First-principles data

1. H transfer to the surface (SiH4* → SiH3* + H*) on the Si-terminated (112) slab of tetragonal MoSi2 with a preadsorbed O layer of 7.3 atoms nm⁻², surface cell area 1.24 nm²: harmonic transition-state theory on optB88-vdW//rev-vdW-DF2 (remark: the same calculation in rev-vdW-DF2 missed its lab check on clean surfaces' barriers; the surface itself rearranges; the layer rearranges into a lower form than its reference; the layer has a lower arrangement that the search missed; counts from the reactant's rearranged layer; may include a further rebuilding of the surface) log₁₀ of the forward rate constant kf (s⁻¹) at 200 °C 4.7, log₁₀ of the forward rate constant kf (s⁻¹) at 300 °C 5.9, log₁₀ of the forward rate constant kf (s⁻¹) at 400 °C 6.7, base-10 logarithm of the per-site reverse rate constant in s⁻¹ at 300 °C and unit coverages -3.5
2. elementary step Ni(C2H4)Cl* → NiCl* + C2H4* on NiAl(110) with mixed Al/Ni termination: harmonic transition-state theory on r2SCAN+rVV10//rev-vdW-DF2 (remark: the same calculation in rev-vdW-DF2 missed its lab check on barriers; only an estimate, as no saddle converged) log₁₀ of the forward rate constant kf (s⁻¹) at 200 °C 2.9, log₁₀ of the forward rate constant kf (s⁻¹) at 300 °C 4.9, log₁₀ of the forward rate constant kf (s⁻¹) at 400 °C 6.3, base-10 logarithm of the per-site reverse rate constant in s⁻¹ at 300 °C and unit coverages 11.2
3. the reaction Mo(EtCp)* → Mo* + (EtCp)* on Mo(110): harmonic transition-state theory on r2SCAN+rVV10//rev-vdW-DF2 (remark: the same calculation in rev-vdW-DF2 missed its lab check on barriers) log₁₀ of the forward rate constant kf (s⁻¹) at 200 °C 9.1, log₁₀ of the forward rate constant kf (s⁻¹) at 300 °C 9.8, log₁₀ of the forward rate constant kf (s⁻¹) at 400 °C 10.3, base-10 logarithm of the per-site reverse rate constant in s⁻¹ at 300 °C and unit coverages 9.9
4. the reaction RhH(PF3)2* → Rh(PF3)2* + H* on Si-terminated MnP-type RhSi(011) (axes b < a < c): harmonic transition-state theory on optB88-vdW//rev-vdW-DF2 (remark: the same calculation in rev-vdW-DF2 missed its lab check on barriers) log₁₀ of the forward rate constant kf (s⁻¹) at 200 °C 9.2, log₁₀ of the forward rate constant kf (s⁻¹) at 300 °C 10.0, log₁₀ of the forward rate constant kf (s⁻¹) at 400 °C 10.5, base-10 logarithm of the per-site reverse rate constant in s⁻¹ at 300 °C and unit coverages 8.7
5. the reaction CH3OH* → CH2OH* + H* on Si-terminated C49-TiSi2(021) (axes a < c < b): harmonic transition-state theory on optB88-vdW//rev-vdW-DF2 (remark: the same calculation in rev-vdW-DF2 missed its lab check on barriers) log₁₀ of the forward rate constant kf (s⁻¹) at 200 °C -1.1, log₁₀ of the forward rate constant kf (s⁻¹) at 300 °C 1.1, log₁₀ of the forward rate constant kf (s⁻¹) at 400 °C 2.6, base-10 logarithm of the per-site reverse rate constant in s⁻¹ at 300 °C and unit coverages -3.3, log10 γ at 300 °C, γ = reaction probability per gas-surface collision -10.7
6. the reaction Sc(acac)* → Sc(CH3C(O)CHC(CH2)O)* + H* on Al/Sc-terminated Al3Sc(111), acac: acetylacetonate: harmonic transition-state theory on r2SCAN+rVV10//rev-vdW-DF2 (remark: the same calculation in rev-vdW-DF2 missed its lab check on barriers) log₁₀ of the forward rate constant kf (s⁻¹) at 200 °C 4.8, log₁₀ of the forward rate constant kf (s⁻¹) at 300 °C 6.2, log₁₀ of the forward rate constant kf (s⁻¹) at 400 °C 7.1, base-10 logarithm of the per-site reverse rate constant in s⁻¹ at 300 °C and unit coverages 5.1
7. reaction Si2H6* + Cl* → SiH3SiH2* + HCl* on Sc/Si-terminated ScSi(010) (axes c < a < b): harmonic transition-state theory on rev-vdW-DF2 (remark: this method missed its lab check on barriers; the program warned about an electronic state; a reactant or product has no intact minimum) log10 of the forward reaction rate per site in s⁻¹ at unit coverages and 200 °C -15.3, log10 of the forward reaction rate per site in s⁻¹ at unit coverages and 300 °C -10.3, log10 of the forward reaction rate per site in s⁻¹ at unit coverages and 400 °C -6.7
8. elementary step SiH3SiH2SiH2* → SiH3SiH2* + SiH2* on CoSi(100) with mixed Co/Si termination: harmonic transition-state theory on optB88-vdW//rev-vdW-DF2 (remark: the same calculation in rev-vdW-DF2 missed its lab check on barriers; an adsorbate has partly split; only an estimate, as no saddle converged) log₁₀ of the forward rate constant kf (s⁻¹) at 200 °C 7.1, log₁₀ of the forward rate constant kf (s⁻¹) at 300 °C 8.1, log₁₀ of the forward rate constant kf (s⁻¹) at 400 °C 8.9
9. the reaction CH2CH* → CH2C* + H* on Al-terminated γ-TiAl(110): harmonic transition-state theory on rev-vdW-DF2 (remark: this method missed its lab check on barriers) log₁₀ of the forward rate constant kf (s⁻¹) at 200 °C 10.9, log₁₀ of the forward rate constant kf (s⁻¹) at 300 °C 11.4, log₁₀ of the forward rate constant kf (s⁻¹) at 400 °C 11.7, base-10 logarithm of the per-site reverse rate constant in s⁻¹ at 300 °C and unit coverages 6.1
10. loss of one H atom from adsorbed RuH(PF2)2 to the Ru(0001) surface, leaving Ru(PF2)2* and H*: harmonic transition-state theory on r2SCAN+rVV10//rev-vdW-DF2 (remark: the same calculation in rev-vdW-DF2 missed its lab check on barriers; no saddle, as the path falls straight to the products) log₁₀ of the forward rate constant kf (s⁻¹) at 200 °C 13.0, log₁₀ of the forward rate constant kf (s⁻¹) at 300 °C 13.1, log₁₀ of the forward rate constant kf (s⁻¹) at 400 °C 13.0, base-10 logarithm of the per-site reverse rate constant in s⁻¹ at 300 °C and unit coverages 11.5
11. the reaction Rh(C2H5)F* → RhF* + C2H5* on Al/Rh-terminated RhAl(110): harmonic transition-state theory on rev-vdW-DF2 (remark: this method missed its lab check on barriers; further bonds break past the saddle) log₁₀ of the forward rate constant kf (s⁻¹) at 200 °C 3.9, log₁₀ of the forward rate constant kf (s⁻¹) at 300 °C 5.4, log₁₀ of the forward rate constant kf (s⁻¹) at 400 °C 6.5, base-10 logarithm of the per-site reverse rate constant in s⁻¹ at 300 °C and unit coverages 10.7
12. CF3CO* → CF3* + CO* on Rh(111) precovered with 6.0 O atoms/nm², surface cell area 1.01 nm²: harmonic transition-state theory on RPBE//rev-vdW-DF2 (remark: the layer rearranges into a higher form than its reference, and a lower one may exist) log₁₀ of the forward rate constant kf (s⁻¹) at 200 °C -0.6, log₁₀ of the forward rate constant kf (s⁻¹) at 300 °C 2.0, log₁₀ of the forward rate constant kf (s⁻¹) at 400 °C 3.9, base-10 logarithm of the per-site reverse rate constant in s⁻¹ at 300 °C and unit coverages -8.1